Calculated properties

Calculations on an N atom (in C9H24HfN3; bonded to 2 C and Hf, and to Mo of the surface) of reacted Hf(NEtMe)4 (split into C9H24HfN3 (on Mo and O) and C3H8N (on Mo)) on Mo(110) surface with a 1/2 ML (2×1) oxygen overlayer in threefold sites (coverage 0.55 per nm²) with r2SCAN ΔSCF on r2SCAN+rVV10 geometries (remark: not checked against measurements; other products may be lower) yield a core-level N 1s binding-energy shift (relative to N bonded to 2 C and Hf in gaseous Hf(NEtMe)4, after adding the adsorbate-free surface's work function) of 0.42 eV, an initial-state part of the N 1s shift (relative to N bonded to 2 C and Hf in gaseous Hf(NEtMe)4, after adding the adsorbate-free surface's work function) of 2.54 eV and a final-state (screening) part of the N 1s shift (relative to N bonded to 2 C and Hf in gaseous Hf(NEtMe)4, after adding the adsorbate-free surface's work function) of -2.12 eV.

With HSE06 ΔSCF, we obtain for an N atom (bonded to 2 Si at 1.72 to 1.77 Å and 1 Ga at 1.97 Å; 0.0 Å from the defect's centre; 1.3 Å into the amorphous Si3N4 from the interface at the Ga face (0001) of GaN) at an N dangling bond (backed by two Si and one Ga) (charge -1; 1.3 Å into the amorphous Si3N4 from the interface at the Ga face (0001) of GaN) in a stack of GaN with Si3N4 films on its polar faces (remark: atoms' shifts narrowly missed their lab check; one small model of the interface) a defect-induced shift in the N 1s binding energy of the same atom of -2.09 eV.

Calculations on an N atom (in C9H17N2Zr; bonded to 2 C and Zr; N-C 1.44 to 1.46 Å, N-Zr 2.05 Å) of reacted ZrCp(NMe2)3 (split into C9H17N2Zr (on O) and C2H6N (on Si)) on dried amorphous SiO2 surface with strained, exposed Si and a free OH density of 1.4 nm⁻² (coverage 0.69 per nm²) with PBEsol ΔSCF on r2SCAN+rVV10 geometries (remark: not checked against measurements; one small patch, and a learned potential made the glass; the surface is metastable, as it has a lower form; other products may be lower) yield a ΔEB N 1s relative to ZrCp(NMe2)3 in the gas phase, N with 2 C and Zr neighbours, averaged over 3 atoms of 0.41 eV.

With HSE06 ΔSCF on r2SCAN+rVV10 geometries, we obtain for an N atom (bonded to 2 C and Zr; accepting an H bond from O; one of 2 alike) of intact adsorbed ZrCp(NMe2)3 on hydroxylated monoclinic HfO2 (-111) facet with 2.3 terminal OH and 2.3 μ-OH groups per nm² (coverage 0.76 per nm²) (remark: not checked against measurements) a ΔEB N 1s relative to ZrCp(NMe2)3 in the gas phase, N with 2 C and Zr neighbours, averaged over 3 atoms of 0.33 eV.

With HSE06 ΔSCF on r2SCAN+rVV10 geometries, we obtain for an N atom (bonded to H, C and Si, and to Zr of the surface; donating an H bond to O) of intact adsorbed SiH2(NHtBu)2 on bare, unpassivated (-111) surface of the monoclinic polymorph of ZrO2 (coverage 0.75 per nm²) (remark: not checked against measurements) a core-level N 1s binding-energy shift (relative to N bonded to H, C and Si in gaseous SiH2(NHtBu)2) of -0.32 eV.

With PBEsol ΔSCF on r2SCAN+rVV10 geometries, we obtain for an N atom (in C11H24HfN3; bonded to 2 C and Hf; N-C 1.44 to 1.45 Å, N-Hf 2.01 Å) of reacted HfCp(NMe2)3 (turned into C11H24HfN3 (with H from the slab, on O)) on anatase TiO2(001) hydroxylated to 4.7 terminal OH groups/nm² (coverage 0.78 per nm²) (remark: not checked against measurements; the real surface's full reconstruction is left out; other products may be lower) a N 1s CLS referenced to N bonded to 2 C and Hf in free CpHf(NMe2)3, average of 3 like atoms of -0.16 eV.

With r2SCAN ΔSCF on HSE06 geometries, we obtain for an N atom (bonded to 2 Si at 1.63 to 1.65 Å with an angle of 133°; 2.9 Å from the defect's centre; 0.3 Å into the amorphous Si3N4 from the interface) at interstitial H (charge +1; 2.2 Å into the Si from the interface) in a stack of Si3N4 on Si(001) (remark: atoms' shifts narrowly missed their lab check; one small model of the interface) a defect-induced shift in the N 1s binding energy of the same atom of 0.76 eV.

Calculations on the V_O-N_O associate in tetragonal tin(II) oxide (charge -1, atom: N with 4 Sn at 2.15 to 2.20 Å and 3 O at 2.77 to 2.78 Å, part of the defect) with HSE06 ΔSCF on r2SCAN geometries (remark: such values missed their lab check) yield a N 1s XPS chemical shift vs. N on the O site (q = -1) of 0.12 eV.

With r2SCAN ΔSCF on HSE06 geometries, we obtain for an N atom (bonded to 1 Si at 1.77 Å and 3 Ga at 1.93 to 2.00 Å; bonded to the added Si; 1.6 Å into the GaN from the interface at the Ga face (0001) of GaN) at a Ga dangling bond (backed by three N) with Si in place of the Ga (charge +1; spin moment 1 μB; 0.9 Å into the GaN from the interface at the Ga face (0001) of GaN) in a stack of GaN with SiO2 films on its polar faces (remark: atoms' shifts narrowly missed their lab check; one small model of the interface; the mean of any spin-split line) a N 1s core-level shift relative to the mean binding energy inside defect-free GaN of 0.60 eV.

With HSE06 ΔSCF, we obtain for an N atom (bonded to 4 Ga at 1.91 to 1.99 Å; 2.3 Å from the defect's centre; 1.6 Å into the GaN from the interface at the Ga face (0001) of GaN) at interstitial H (charge -1; 2.9 Å into the GaN from the interface at the Ga face (0001) of GaN) in a stack of pseudomorphic Al0.25Ga0.75N/GaN(0001) (remark: atoms' shifts narrowly missed their lab check; one small model of the interface; the alloy is an ordered stand-in) a N 1s core-level shift relative to the mean binding energy inside defect-free GaN of -0.54 eV.

With PBEsol ΔSCF on r2SCAN+rVV10 geometries, we obtain for an N atom (bonded to 2 C and Zr; N-C 1.45 to 1.46 Å, N-Zr 2.08 Å) of intact adsorbed Zr(NEtMe)4 on uncovered (111) face of copper (coverage 0.67 per nm²) (remark: not checked against measurements; the hole is probably overscreened in this small cell; a charge-transfer final state, so the main line may lie higher) a core-level N 1s binding-energy shift (relative to N bonded to 2 C and Zr in gaseous Zr(NEtMe)4, after adding the adsorbate-free surface's work function) of 0.06 eV.

Calculations on an N atom (bonded to 2 C and Sn; N-C 1.43 to 1.44 Å, N-Sn 2.13 Å) of intact adsorbed Sn(NMe2)4 on clean c-TaN(100) with a distorted structure (coverage 0.65 per nm²) with r2SCAN ΔSCF on r2SCAN+rVV10 geometries (remark: not checked against measurements; the thin slab distorts; the surface is metastable, as it has a lower form; the slab is probably too thin, so it may be 0.4 eV off; at best metastable, as a reacted form is lower) yield a vacuum-referenced N 1s binding-energy shift (using the adsorbate-free surface work function) relative to N bonded to 2 C and Sn in gaseous Sn(NMe2)4 of -1.29 eV, a N 1s initial-state CLS (vs. N bonded to 2 C and Sn in gas-phase TDMASn, adsorbate-free surface work function added) of 0.78 eV and a final-state (screening) part of the N 1s shift (relative to N bonded to 2 C and Sn in gaseous Sn(NMe2)4, after adding the adsorbate-free surface's work function) of -2.07 eV.

Calculations on an N atom (in C9H17N2Zr; bonded to 2 C and Zr, and to Ge of the surface) of the adsorbed product of the step ZrCp(NMe2)3 → Zr(C5H5)(NMe2)2* + NMe2* on bare Ge(100), with buckled dimers (p(2×2)) (coverage 0.78 per nm²) with HSE06 ΔSCF on r2SCAN+rVV10 geometries (remark: not checked against measurements; the product may have lower forms) yield a ΔEB N 1s relative to ZrCp(NMe2)3 in the gas phase, N with 2 C and Zr neighbours, averaged over 3 atoms of 1.01 eV.

Calculations on an N atom (bonded to 3 Si at 1.66 to 1.73 Å; 2.3 Å from the defect's centre; 3.9 Å into the amorphous Si3N4 from the interface at the N face (000-1) of Al0.25Ga0.75N) at an N vacancy (charge -1; 4.0 Å into the amorphous Si3N4 from the interface at the N face (000-1) of Al0.25Ga0.75N) in a stack of Al0.25Ga0.75N with Si3N4 films on its polar faces with HSE06 ΔSCF (remark: atoms' shifts narrowly missed their lab check; one small model of the interface; a bond of the stack has broken) yield a defect-induced shift in the N 1s binding energy of the same atom of -0.55 eV.

Calculations on an N atom (in C11H22HfN3; bonded to 2 C and Hf, and to Si of the surface; one of 2 alike) of reacted HfCp(NMe2)3 (split into C11H22HfN3 (on N and Si) and H (on N)) on bare (0001)-oriented β-Si3N4 surface (coverage 0.67 per nm²) with PBEsol ΔSCF on r2SCAN+rVV10 geometries (remark: not checked against measurements; the surface is metastable, as it has a lower form; other products may be lower) yield a N 1s CLS referenced to N bonded to 2 C and Hf in free CpHf(NMe2)3, average of 3 like atoms of 1.71 eV.

With PBEsol ΔSCF on r2SCAN+rVV10 geometries, we obtain for an N atom (bonded to 2 C and Hf, and to Ga of the surface; one of 2 alike) of intact adsorbed Hf(NMe2)4 on pristine GaAs(110) (coverage 0.74 per nm²) (remark: not checked against measurements) a ΔEB(N 1s) vs. N bonded to 2 C and 1 Hf in Hf(NMe2)4(g) of 0.71 eV.